According to DFT (r2SCAN), an O atom (bonded to 4 In; 3.47 Å from the defect) at two interstitial H from a split H2 (charge 0; as one H on metal and a hydroxyl; the metals nearest to either H are In at 1.7 Å, In at 2.7 Å, In at 2.8 Å, In at 2.9 Å and In at 3.2 Å) in am-In2O3 (remark: such values missed their lab check; a learned potential made the glass; includes a lasting rearrangement of the glass) has a C_Q(¹⁷O) of -1.90 MHz and an electric-field-gradient (EFG) asymmetry η of 0.77. At the optB86b-vdW on r2SCAN geometries level, the point defect Zn(i) in TaN (tantalum nitride) (No. 187) (remark: not checked against measurements) shows an E_sol(Zn) vs. bulk Zn of 9.50 eV. At the ωB97M-V/SMD//B3LYP-D4 with 12 explicit outer waters level, the aqueous equilibrium [Sc(H2O)7]³⁺ + C6H5O7³⁻ ⇌ [Sc(C6H5O7)(H2O)4] + 3 H2O (ligand, in any protonation state: citrate) (remark: this method missed its lab check; the method's mean absolute error on like measurements is 2.5 log units) shows a log10 of the stability constant at 25 °C of 16.6 and a ΔG°_rxn(25 °C) of -94.7 kJ/mol. According to r2SCAN ΔSCF on r2SCAN+rVV10 geometries, an I atom (bonded to Hf; one of 4 alike) of intact adsorbed HfI4 on amorphous SiO2 with 2.1 OSiMe3 and 2.1 OH per nm² (coverage 0.69 per nm²) (remark: not checked against measurements; one small patch, and a learned potential made the glass; the surface is metastable, as it has a lower form) has an I 3d5/2 binding energy minus that of I bonded to Hf in gaseous HfI4 of -2.50 eV, an initial-state component of the I 3d5/2 binding energy shift with respect to I bound to Hf in gaseous HfI4 of -1.75 eV and a screening contribution to the I 3d5/2 binding energy shift with respect to I bound to Hf in gaseous HfI4 of -0.75 eV. According to HISS, a W(Hf)-H(i) pair in monoclinic hafnium oxide (total magnetic moment 1 μB for q = 0 and 2 μB for q = -1) (remark: such values missed their lab check) has an E_rel (q = 0, from the q = -1 geometry) of 1.45 eV, a Huang–Rhys factor S for relaxation in charge state 0 from the geometry of charge state -1 of 37, a ħω_eff, charge state q = 0, along the 0/-1 configuration coordinate of 35 meV, an E_rel (q = -1, from the q = 0 geometry) of 1.35 eV, a Huang–Rhys factor S for relaxation in charge state -1 from the geometry of charge state 0 of 42 and a ħω_eff, charge state q = -1, along the 0/-1 configuration coordinate of 28 meV. According to rev-vdW-DF2, W substituting for one Ti atom at a depth of 1.8 Å in Si-terminated C54 TiSi2(111) (c > b > a cell setting) (remark: the clean surface is partly reconstructed) has a r(W–nearest Ti) of 3.18 Å. At the r2SCAN+rVV10 level, a free-standing (101) slab of polar orthorhombic (Pca21) Hf0.5Zr0.5O2 with 8 cation layers (polarization along c, alternating Hf and Zr planes, 1 × (O²⁻ added at +P, O²⁻ taken off at −P) per 37 Å² cell) (remark: not checked against measurements; the bare film is only metastable; it may have no barrier to the lower form; only metastable) shows a change in ionization potential relative to the bare film (from the bulk VBM, averaged over both surfaces) of -0.34 eV. According to DFT (r2SCAN), a periodically ordered alloy containing 1 C_In per 8 In lattice sites in InP (indium phosphide) (No. 216) (charge-neutral In7CP8 cell with R3m symmetry) has an average lattice constant a (per host unit cell) of 5.810 Å, an average lattice angle α of the host cell of 88.21 °, a mean cell angle β of the host's cell of 88.21 °, a γ, host cell mean of 88.21 ° and a magnetic moment on the C atom of 0.23 Bohr magnetons. At the r2SCAN with a full core hole level, an O atom (of a hydroxyl; neighbours Ga at 1.89 Å (which has 5 O), Zn at 2.00 Å (4 O); H at 0.976 Å; 0.98 Å from the defect) at interstitial H (charge +1; as a hydroxyl; nearest metals Ga at 2.4 Å, Zn at 2.6 Å, Ga at 2.7 Å, Ga at 3.3 Å and In at 3.4 Å) in amorphous InGaZnO_x (In/Ga/Zn molar ratio 1/2/1) (broadening of 1 eV, energy axis shifted so the ZnO peak matches experiment) (remark: such values missed their lab check; a learned potential made the glass) shows an E_onset (O K-edge, σ = 0.25 Mb) of 534.09 eV, a center of mass of the O K-edge XAS spectrum between 528 and 548 eV of 539.13 eV and an O K-edge XAS peak position (only peak) of 537.9 eV. According to r2SCAN-D4/SMD//B3LYP-D4 with 12 explicit outer waters, the reaction [Zr(HPO4)(H2PO4)(OH)(H2O)5] ⇌ [Zr(HPO4)2(OH)(H2O)2]⁻ + 3 H2O + H⁺ in aqueous solution (ligand, in any protonation state: phosphate) (remark: the same calculation in ωB97M-V/SMD missed its lab check; the method's mean absolute error on like measurements is 2.6 log units) has an acid dissociation exponent at 25 °C of 2.2. At the r2SCAN with HSE06 band edges level, interstitial W in InAlP2 (P-4m2) (remark: a lower state may be missing) shows a 0–0 transition energy for hole capture starting from charge state 0 of 1.24 eV, a Franck-Condon shift d_FC for capture of a hole by a center of charge 0 of 0.17 eV, a mean phonon energy ħω for hole capture at q = 0 of 29 meV, a lower limit of the Huang-Rhys parameter for hole capture at q = 0 of 6.0, a classical barrier height E_b for nonradiative h⁺ capture at q = 0 of 1.65 eV and a FWHM at 300 K of the luminescence from hole capture by a centre of charge 0 of 0.23 eV. According to r2SCAN+rVV10, the removal of one surface atom as IrF6(g) on Ir(111), with a quarter layer of O in fcc hollows (2×2), after adsorbing 23.6 F per nm² (1.02 nm² cell) (remark: not checked against measurements; a rebuilt layer, which a real surface needn't reach; an upper bound) has an energy of removal at the most favourable site found, using surface ligands where any are needed of 1.96 eV. At the DD-RSH-CAM level, the point defect H(i) in galena (lead sulfide) (No. 225) shows a nearest-neighbour H–S distance, charge state +1 of 1.36 Å. According to DFT (r2SCAN), an O atom (bonded to 2 In and 2 Zn at 2.00 to 2.16 Å) in amorphous InGaZnO_x (In/Ga/Zn molar ratio 2/1/3) (pristine, quenched model 7) (remark: such values missed their lab check; a learned potential made the glass) has a C_Q(¹⁷O) of 2.94 MHz and an electric-field-gradient (EFG) asymmetry η of 0.22. At the r2SCAN+rVV10 level, the etch step (*N)SiF3 + HF(g) → *NH + SiF4(g) (HF breaking the last Si-N back bond, with a neighbouring group of the surface as the proton's relay; once the site has reacted with 2 HF) on a-Si3N4 surface at coverages of 4.3 nm⁻² for NH2 and 4.3 nm⁻² for NH (initial d(Si-F) = 1.58, 1.58, 1.58 Å and d(Si-N) = 1.67 Å at the reacting Si, 1.67 Å bond broken, cell area 1.16 nm²) (remark: its edge-sharing tetrahedra may be unusually reactive; one patch of a glass that a learned potential made; one site of one small amorphous model; the surface is metastable, as it has a lower form) shows a vibrational zero-point energy of the separated products relative to that of the separated reactants of 0.07 eV. According to PBEsol on HSE06 geometries, a C(O)-F(O) pair in α-alumina (No. 167) (charge 0, spin 1/2, about C1 symmetry, nucleus: O with 4 Al at 1.88 to 1.98 Å, 2.66 Å from the atom with the most spin) has an isotropic hyperfine interaction with the oxygen-17 nucleus of -32.2 MHz, a ¹⁷O anisotropic hfi parameter (A∥ − a)/2 of -7.11 MHz, a ¹⁷O C_Q of 2.37 MHz and a net unpaired spin inside the atomic Voronoi polyhedron of 0.049 electrons. At the harmonic transition-state theory on r2SCAN+rVV10//rev-vdW-DF2 level, the reaction Si2H6* + Cl* → SiH3SiH2* + HCl* on Si-terminated MnP-type RhSi(011) (axes b < a < c) precovered with 8.8 Cl per nm² (supercell area of 1.58 nm²) (remark: the same calculation in rev-vdW-DF2 missed its lab check on clean surfaces' barriers; an adsorbed state may be short-lived; a lower minimum lies just before the saddle; DFT didn't follow the whole path) shows a 200 °C forward rate constant per site at unit coverages, log10(k/s⁻¹) of 4.5, a 300 °C forward rate constant per site at unit coverages, log10(k/s⁻¹) of 5.5 and a 400 °C forward rate constant per site at unit coverages, log10(k/s⁻¹) of 6.3. At the optB88-vdW//rev-vdW-DF2 level, cleavage of SiH3Cl* into SiH3* + Cl* on a tetragonal MoSi2(112) slab terminated by Si and pre-covered by 2.4 (CH3)3CN per nm² (supercell area of 1.65 nm²) (remark: not checked against measurements) shows a Δ_rE for separately adsorbed species of -0.82 eV. According to DFT (r2SCAN), an excess V atom in non-crystalline Ti35Al15N50 (seeded in the largest open-volume sites and relaxed, site-averaged) (remark: a learned potential made the glass) has a q_Bader(V) at the lowest-barrier saddle point of 1.21 e, an atomic volume of V from Bader analysis, saddle point of the easiest hop of 10.7 Å^3, a local magnetic moment of V at the transition state of the lowest-barrier jump of 1.80 Bohr magnetons and a nearest-neighbour distance of V at the saddle point of the lowest-barrier hop of 1.99 Å. At the LAK on r2SCAN geometries level, a Zn atom (bonded to 4 O; 3.01 Å from the defect) at an O vacancy holding one H (charge -1; as H on metal; the missing O was bonded to 1 Ga and 3 Zn; nearest metals Zn at 1.7 Å, Ga at 1.9 Å, Zn at 1.9 Å, Zn at 2.0 Å and Zn at 3.5 Å) in amorphous Ga-Zn oxide (Ga:Zn = 1:2) (remark: such values missed their lab check; a learned potential made the glass; it may ionize in a larger cell; metals trap two of the electrons, and in HSE06 such forms are almost never as stable as charge +1) shows a ⁶⁷Zn quadrupole coupling constant (C_Q) of 14.5 MHz. According to r2SCAN+rVV10, a Ti atom (in C4H12N2Ti; bonded to 2 N, and to 3 O of the surface) of the adsorbed product of the step O-H* + O-Ti(NMe2)3* → (O)2Ti(NMe2)2* + HNMe2 (earlier: Ti(NMe2)4 binds at O-H and loses NMe2 as HNMe2) on a-Ta2O5 with OH coverage of 4.7 nm⁻² (adsorption density 0.79 nm⁻²) (remark: one small patch, and a learned potential made the glass; the surface is metastable, as it has a lower form; the product may have lower forms) has a minimum Ti–N bond length of 1.88 Å, a maximum Ti–N bond length of 1.89 Å, a min. Ti-O bond length (to surface) of 1.84 Å, a length of the longest bond from titanium to surface oxygen of 2.30 Å and a height above the topmost non-hydrogen atom of the adsorbate-free surface of -0.9 Å. According to PBE0-D3(BJ) on r2SCAN+rVV10 geometries, the reaction Hf-O + HBr → Hf-Br + H-O of one molecule with one Hf-O bond in amorphous HfSiO4 (at one 1.99 Å bond picked for a low transition state, with the attacked Hf bonded to 5 O, and the leaving O to 1 Si and 1 Hf at an angle of 109° to the bond) (remark: a learned potential made the glass; the attacked bond doesn't fully break) has a calculated Γ-point band gap of the cell at the transition state of 5.95 eV and a calculated E_g (supercell, Γ, product state) of 5.54 eV. At the PBE0-D3(BJ)/SMD//B3LYP-D4 level, the wet-etch reaction in which aqueous NH2O⁻ breaks the Si-Si bond of silicon modeled as a SiH2(OH)-SiH3 cluster (3 extra explicit H2O, [etchant] = 1 M, associative pathway) (remark: this method missed its lab check) shows a Δ‡G at 25 °C (greatest increase from the reactants or any preceding local minimum) of 39.7 kJ/mol and a log10 of the pseudo-first-order Eyring rate constant per bond in s⁻¹ at 25 °C and 1 mol/L etchant of 5.8. According to RPBE//rev-vdW-DF2, the dissociation of adsorbed NiCl2 into adsorbed NiCl and Cl on Ni/Si-terminated NiSi(111) at a preadsorbed Si coverage of 2.6 nm⁻² (supercell area of 1.16 nm²) (remark: this method puts whole depositions too far uphill; it may split as it lands) has a Δ_rE for separately adsorbed species of -0.79 eV.